First-principles data

- tetragonal Ba4CdO5 (I4/m): SCAN+rVV10 (remark: doubtful) harmonic mean of the directional hole effective masses 2.431 m₀
- Heusler MnFe2Si, +2% biaxial strain in the (001) plane: HSE06 calculated E_gap 0.00 eV
- Ca2Pt2Li (Immm): PBEsol formation energy from the elements -0.78 eV per atom
- rhombohedral CaMnF6 (R-3): r2SCAN cell volume per atom 13.6 Å^3/atom